First-principles data

formula & space group & system & method & remark & result \\
\hline
Ta$_{2}$NbW$_{3}$ & Cmmm, #65 & - & r2SCAN+D3(BJ)-ATM & - & density of states within about 0.2 eV of the Fermi level 0.730 states/eV per atom \\
Pd2AuIn & P4/mmm & - & DFT-r2SCAN & - & density of states within about 0.2 eV of the Fermi level 0.169 states/eV per atom; mean Fermi velocity 6.232 10⁵ m/s; shear modulus (Hill average) 56.57 GPa; Young's modulus (Hill average) 151.3 GPa; elastic constant C11 211.0 GPa; elastic constant C12 120.9 GPa \\
Y2RuNiZn & Imm2 & - & PBEsol+SOC & - & density of states within about 0.2 eV of the Fermi level 0.665 states/eV per atom \\
Mn$_{3}$CdN & Pm$\bar{3}$m, #221 & - & DFT-r2SCAN & not the ground state & density of states within about 0.2 eV of the Fermi level 0.364 states/eV per atom; spin polarisation near the Fermi level -54.48 %; largest spin moment on one atom 3.361 μB \\
SrSbAs & P3m1, #156 & lattice parameters set to BaSbAs values & DFT-PBEsol & - & density of states within about 0.2 eV of the Fermi level 0.251 states/eV per atom; Drude plasma energy (mean over directions) 2.833 eV; Drude plasma energy (in the basal plane) 3.340 eV; Drude plasma energy (along c) 1.329 eV; resistivity times mean free path, ρλ (mean over directions) 45.25 10⁻¹⁶ Ω m²; resistivity times mean free path, ρλ (in the basal plane) 35.05 10⁻¹⁶ Ω m² \\
LaAuSn & P6$_{3}$mc, #186 & - & PBEsol+SOC & - & density of states within about 0.2 eV of the Fermi level 0.206 states/eV per atom \\
tungsten diarsenide & C2/m, #12 & (001)-plane biaxial strain: +1%, cell clamped out of plane & MS-B86bl & - & density of states within about 0.2 eV of the Fermi level 0.387 states/eV per atom; energy relative to the unstrained cell 3.714 meV/atom; mean in-plane stress, positive in tension 3.499 GPa \\
Ba$_{2}$TiS$_{2}$Se$_{2}$ & I4/mmm, #139 & - & DFT-PBEsol & - & density of states within about 0.2 eV of the Fermi level 0.180 states/eV per atom; shear modulus (Hill average) 28.80 GPa; Young's modulus (Hill average) 74.20 GPa; elastic constant C11 114.0 GPa; elastic constant C12 44.51 GPa; elastic constant C13 27.11 GPa \\